Computed values

- magnesium-doped ZrO2, monoclinic P21/c polymorph, 3.12% cation-site substitution, 1.56% of O sites vacant as compensation, epitaxial constraint: polar phase (001), biaxial strain -2%, orientation of lowest energy for this phase, 1 SQS, Zr31MgO63: DFT-r2SCAN (remark: not checked against measurements) short lattice constant of the pseudocubic cell 4.969 angstrom, pseudocubic lattice parameter bpc, with apc ≤ bpc ≤ cpc 5.171 angstrom, length of the longest pseudocubic cell edge 5.405 angstrom
- monoclinic (P21/c) Hf0.5Zr0.5O2 with Mg on 6.25% of the cation sites and compensating vacancies on 3.12% of the O sites, clamped to the polar phase's (001) plane at 0% biaxial strain, in its own lowest orientation, one quasi-random Hf15Zr15Mg2O62 cell: r²SCAN+rVV10 (remark: not checked against measurements) short lattice constant of the pseudocubic cell 5.045 angstrom, pseudocubic lattice parameter bpc, with apc ≤ bpc ≤ cpc 5.220 angstrom, length of the longest pseudocubic cell edge 5.280 angstrom
- Ge:ZrO2 in the antipolar Pbca phase, 6.25 cation% Ge, epitaxial constraint: polar phase (111), biaxial strain -1%, orientation of lowest energy for this phase, 1 SQS, Zr30Ge2O64: DFT (LDA) (remark: not checked against measurements) short lattice constant of the pseudocubic cell 4.967 angstrom, pseudocubic lattice parameter bpc, with apc ≤ bpc ≤ cpc 5.003 angstrom, length of the longest pseudocubic cell edge 5.185 angstrom
- charge-compensated Al-doped HfO2, space group Pbcn (No. 60), 6.25% cation-site doping, 1.56% of O sites vacant, epitaxial constraint: polar phase (001), biaxial strain -3%, orientation of lowest energy for this phase, 1 SQS, Hf30Al2O63: DFT-r2SCAN (remark: not checked against measurements) short lattice constant of the pseudocubic cell 4.860 angstrom, pseudocubic lattice parameter bpc, with apc ≤ bpc ≤ cpc 5.086 angstrom, length of the longest pseudocubic cell edge 5.759 angstrom
- HfO2 + 3.12 at.% Mn (cation basis), orthorhombic Pbca, antipolar, with 1.56% of O sites empty to balance the dopant charge, zero external stress, random alloy modelled by one Hf31MnO63 SQS: DFT (LDA) (remark: not checked against measurements) short lattice constant of the pseudocubic cell 4.946 angstrom, pseudocubic lattice parameter bpc, with apc ≤ bpc ≤ cpc 5.013 angstrom, length of the longest pseudocubic cell edge 5.173 angstrom
- antipolar orthorhombic (Pbca) ZrO2 with Yb on 18.8% of the cation sites and compensating vacancies on 4.69% of the O sites, stress-free, one quasi-random Zr26Yb6O61 cell: DFT (LDA) (remark: not checked against measurements; a more distorted form of the stress-free antipolar phase is lower) short lattice constant of the pseudocubic cell 5.075 angstrom, pseudocubic lattice parameter bpc, with apc ≤ bpc ≤ cpc 5.078 angstrom, length of the longest pseudocubic cell edge 5.163 angstrom
- tetragonal (P42/nmc) HfO2 with Mg on 9.38% of the cation sites and compensating vacancies on 4.69% of the O sites, stress-free, one quasi-random Hf29Mg3O61 cell: DFT-r2SCAN (remark: not checked against measurements; the tetragonal cell is distorted, and is tetragonal only on average; nearer to cubic than to tetragonal) short lattice constant of the pseudocubic cell 5.079 angstrom, pseudocubic lattice parameter bpc, with apc ≤ bpc ≤ cpc 5.083 angstrom, length of the longest pseudocubic cell edge 5.101 angstrom
- Pbcn HfO2, +2% biaxial strain relative to the polar phase's (101) plane, lowest-energy orientation for this phase: DFT-PBEsol (remark: not checked against measurements) short lattice constant of the pseudocubic cell 4.952 angstrom, pseudocubic lattice parameter bpc, with apc ≤ bpc ≤ cpc 5.118 angstrom, length of the longest pseudocubic cell edge 5.633 angstrom
- scandium-doped Hf0.5Zr0.5O2, monoclinic P21/c polymorph, 6.25% cation-site substitution, 1.56% of O sites vacant as compensation, epitaxial constraint: polar phase (111), biaxial strain 0%, orientation of lowest energy for this phase, 1 SQS, Hf15Zr15Sc2O63: DFT-PBEsol (remark: not checked against measurements; the monoclinic phase is strongly distorted) short lattice constant of the pseudocubic cell 5.067 angstrom, pseudocubic lattice parameter bpc, with apc ≤ bpc ≤ cpc 5.171 angstrom, length of the longest pseudocubic cell edge 5.374 angstrom
- O-deficient La-doped monoclinic ZrO2 (P21/c), 6.25% of cations replaced by La, 1.56% of O sites vacant to balance the dopant and 1.56% more vacant and uncompensated, zero external stress, random alloy modelled by one Zr30La2O62 SQS: DFT-PBEsol (remark: not checked against measurements) short lattice constant of the pseudocubic cell 5.140 angstrom, pseudocubic lattice parameter bpc, with apc ≤ bpc ≤ cpc 5.240 angstrom, length of the longest pseudocubic cell edge 5.306 angstrom
- ZrO2 + 6.25 at.% Al (cation basis), orthorhombic Pbca, antipolar, with 1.56% of O sites empty to balance the dopant charge, epitaxial constraint: polar phase (001), biaxial strain +2%, orientation of lowest energy for this phase, 1 SQS, Zr30Al2O63: DFT (LDA) (remark: not checked against measurements) short lattice constant of the pseudocubic cell 4.891 angstrom, pseudocubic lattice parameter bpc, with apc ≤ bpc ≤ cpc 5.100 angstrom, length of the longest pseudocubic cell edge 5.293 angstrom
- tetragonal (P42/nmc) HfO2 with Sc on 12.5% of the cation sites and Ta on 12.5% of the cation sites, stress-free, one quasi-random Hf24Sc4Ta4O64 cell: DFT-r2SCAN (remark: not checked against measurements; the tetragonal cell is distorted, and is tetragonal only on average) short lattice constant of the pseudocubic cell 5.053 angstrom, pseudocubic lattice parameter bpc, with apc ≤ bpc ≤ cpc 5.058 angstrom, length of the longest pseudocubic cell edge 5.218 angstrom
- monoclinic (P21/c) Hf0.5Zr0.5O2 with Y on 12.5% of the cation sites, Ce on 6.25% of the cation sites and compensating vacancies on 3.12% of the O sites, stress-free, one quasi-random Hf13Zr13Y4Ce2O62 cell: DFT-HSE06 (remark: not checked against measurements; the monoclinic phase is strongly distorted) short lattice constant of the pseudocubic cell 5.207 angstrom, pseudocubic lattice parameter bpc, with apc ≤ bpc ≤ cpc 5.221 angstrom, length of the longest pseudocubic cell edge 5.376 angstrom
- monoclinic (P21/c) ZrO2 with Y on 12.5% of the cation sites and compensating vacancies on 3.12% of the O sites, clamped to the polar phase's (001) plane at +2% biaxial strain, in its own lowest orientation, one quasi-random Zr28Y4O62 cell: DFT (LDA) (remark: not checked against measurements) short lattice constant of the pseudocubic cell 5.139 angstrom, pseudocubic lattice parameter bpc, with apc ≤ bpc ≤ cpc 5.157 angstrom, length of the longest pseudocubic cell edge 5.324 angstrom
- Ce:HfO2 in the antipolar Pbca phase, 6.25 cation% Ce, epitaxial constraint: polar phase (111), biaxial strain 0%, orientation of lowest energy for this phase, 1 SQS, Hf30Ce2O64: DFT-r2SCAN (remark: not checked against measurements) short lattice constant of the pseudocubic cell 5.048 angstrom, pseudocubic lattice parameter bpc, with apc ≤ bpc ≤ cpc 5.088 angstrom, length of the longest pseudocubic cell edge 5.253 angstrom
- P42/nmc tetragonal Hf0.5Zr0.5O2, Nd on 12.5% of cation sites, compensating O vacancies on 3.12% of O sites, zero external stress, random alloy modelled by one Hf14Zr14Nd4O62 SQS: DFT-r2SCAN (remark: not checked against measurements) short lattice constant of the pseudocubic cell 5.145 angstrom, pseudocubic lattice parameter bpc, with apc ≤ bpc ≤ cpc 5.148 angstrom, length of the longest pseudocubic cell edge 5.196 angstrom
- tetragonal (P42/nmc) Hf0.25Zr0.75O2 with Sr on 3.12% of the cation sites and compensating vacancies on 1.56% of the O sites, stress-free, one quasi-random Zr24Hf7SrO63 cell: r²SCAN+rVV10 (remark: not checked against measurements; the tetragonal cell is distorted, and is tetragonal only on average) short lattice constant of the pseudocubic cell 5.100 angstrom, pseudocubic lattice parameter bpc, with apc ≤ bpc ≤ cpc 5.100 angstrom, length of the longest pseudocubic cell edge 5.177 angstrom
- tetragonal (P42/nmc) ZrO2 with S on 3.12% of the anion sites, fully relaxed Zr32O62S2 supercell: DFT-PBEsol (remark: not checked against measurements; the tetragonal cell is distorted, and is tetragonal only on average) short lattice constant of the pseudocubic cell 5.113 angstrom, pseudocubic lattice parameter bpc, with apc ≤ bpc ≤ cpc 5.128 angstrom, length of the longest pseudocubic cell edge 5.245 angstrom
- P42/nmc tetragonal ZrO2, Sr on 6.25% of cation sites, compensating O vacancies on 3.12% of O sites, epitaxial constraint: polar phase (001), biaxial strain -2%, orientation of lowest energy for this phase, 1 SQS, Zr30Sr2O62: r²SCAN+rVV10 (remark: not checked against measurements) short lattice constant of the pseudocubic cell 4.965 angstrom, pseudocubic lattice parameter bpc, with apc ≤ bpc ≤ cpc 5.168 angstrom, length of the longest pseudocubic cell edge 5.188 angstrom
- lutetium-doped ZrO2, monoclinic P21/c polymorph, 18.8% cation-site substitution, 4.69% of O sites vacant as compensation, zero external stress, random alloy modelled by one Zr26Lu6O61 SQS: DFT-HSE06 (remark: not checked against measurements; the monoclinic phase is strongly distorted) short lattice constant of the pseudocubic cell 5.195 angstrom, pseudocubic lattice parameter bpc, with apc ≤ bpc ≤ cpc 5.199 angstrom, length of the longest pseudocubic cell edge 5.332 angstrom
- cadmium-doped ZrO2, monoclinic P21/c polymorph, 6.25% cation-site substitution, 3.12% of O sites vacant as compensation, zero external stress, random alloy modelled by one Zr30Cd2O62 SQS: DFT-PBEsol (remark: not checked against measurements) short lattice constant of the pseudocubic cell 5.149 angstrom, pseudocubic lattice parameter bpc, with apc ≤ bpc ≤ cpc 5.192 angstrom, length of the longest pseudocubic cell edge 5.321 angstrom
- monoclinic (P21/c) ZrO2 with N on 1.56% of the anion sites and F on 1.56% of the anion sites, fully relaxed Zr32O62NF supercell: DFT-HSE06 (remark: not checked against measurements) short lattice constant of the pseudocubic cell 5.158 angstrom, pseudocubic lattice parameter bpc, with apc ≤ bpc ≤ cpc 5.197 angstrom, length of the longest pseudocubic cell edge 5.327 angstrom
- Ga/V co-doped tetragonal Hf0.5Zr0.5O2 (P42/nmc) with 9.38% Ga and 9.38% V on the cation sites, zero external stress, random alloy modelled by one Hf13Zr13Ga3V3O64 SQS: DFT-r2SCAN (remark: not checked against measurements; the tetragonal cell is distorted, and is tetragonal only on average) short lattice constant of the pseudocubic cell 5.031 angstrom, pseudocubic lattice parameter bpc, with apc ≤ bpc ≤ cpc 5.062 angstrom, length of the longest pseudocubic cell edge 5.296 angstrom
- lanthanum–germanium co-doped tetragonal Hf0.5Zr0.5O2 (P42/nmc), on 6.25% and 3.12% of cation sites respectively, with 1.56% of O sites vacant as compensation, zero external stress, random alloy modelled by one Zr15Hf14La2GeO63 SQS: DFT (LDA) (remark: not checked against measurements) short lattice constant of the pseudocubic cell 5.059 angstrom, pseudocubic lattice parameter bpc, with apc ≤ bpc ≤ cpc 5.061 angstrom, length of the longest pseudocubic cell edge 5.115 angstrom
- polar orthorhombic (Pca21) Hf0.5Zr0.5O2 with Ca on 3.12% of the cation sites and compensating vacancies on 1.56% of the O sites, clamped to the polar phase's (001) plane at +2% biaxial strain, in its own lowest orientation, one quasi-random Zr16Hf15CaO63 cell: DFT-PBEsol (remark: not checked against measurements) short lattice constant of the pseudocubic cell 4.980 angstrom, pseudocubic lattice parameter bpc, with apc ≤ bpc ≤ cpc 5.140 angstrom, length of the longest pseudocubic cell edge 5.350 angstrom
- P42/nmc tetragonal Hf0.5Zr0.5O2, Gd on 6.25% of cation sites, compensating O vacancies on 1.56% of O sites, zero external stress, random alloy modelled by one Hf15Zr15Gd2O63 SQS: DFT (LDA) (remark: not checked against measurements) short lattice constant of the pseudocubic cell 5.040 angstrom, pseudocubic lattice parameter bpc, with apc ≤ bpc ≤ cpc 5.057 angstrom, length of the longest pseudocubic cell edge 5.088 angstrom
- Hf0.5Zr0.5O2 + 3.12 at.% Cd (cation basis), orthorhombic Pbca, antipolar, with 1.56% of O sites empty to balance the dopant charge, zero external stress, random alloy modelled by one Zr16Hf15CdO63 SQS: DFT-r2SCAN (remark: not checked against measurements) short lattice constant of the pseudocubic cell 5.028 angstrom, pseudocubic lattice parameter bpc, with apc ≤ bpc ≤ cpc 5.101 angstrom, length of the longest pseudocubic cell edge 5.254 angstrom
- ZrO2 + 6.25 at.% Gd (cation basis), orthorhombic Pbca, antipolar, with 1.56% of O sites empty to balance the dopant charge, epitaxial constraint: polar phase (111), biaxial strain +3%, orientation of lowest energy for this phase, 1 SQS, Zr30Gd2O63: DFT-PBEsol (remark: not checked against measurements) short lattice constant of the pseudocubic cell 5.139 angstrom, pseudocubic lattice parameter bpc, with apc ≤ bpc ≤ cpc 5.142 angstrom, length of the longest pseudocubic cell edge 5.311 angstrom
- zirconium-substituted HfO2 in the antipolar Pbca structure with a dopant cation fraction of 50% and plane-by-plane filling of contiguous cation planes normal to the polar cell's b axis, fully relaxed Hf16Zr16O64 supercell: r²SCAN+rVV10 short lattice constant of the pseudocubic cell 5.013 angstrom, pseudocubic lattice parameter bpc, with apc ≤ bpc ≤ cpc 5.065 angstrom, length of the longest pseudocubic cell edge 5.239 angstrom
- antipolar orthorhombic (Pbca) ZrO2 with Ce on 9.38% of the cation sites, stress-free, one quasi-random Zr29Ce3O64 cell: DFT (LDA) short lattice constant of the pseudocubic cell 5.031 angstrom, pseudocubic lattice parameter bpc, with apc ≤ bpc ≤ cpc 5.074 angstrom, length of the longest pseudocubic cell edge 5.231 angstrom
- Sn-doped m-ZrO2 (P21/c), 18.8 cat% Sn, zero external stress, random alloy modelled by one Zr26Sn6O64 SQS: DFT (LDA) (remark: not checked against measurements) short lattice constant of the pseudocubic cell 5.089 angstrom, pseudocubic lattice parameter bpc, with apc ≤ bpc ≤ cpc 5.152 angstrom, length of the longest pseudocubic cell edge 5.271 angstrom
- monoclinic (P21/c) Hf0.5Zr0.5O2 with uncompensated vacancies on 3.12% of the O sites, stress-free, one quasi-random Hf16Zr16O62 cell: DFT-r2SCAN (remark: not checked against measurements) short lattice constant of the pseudocubic cell 5.127 angstrom, pseudocubic lattice parameter bpc, with apc ≤ bpc ≤ cpc 5.207 angstrom, length of the longest pseudocubic cell edge 5.293 angstrom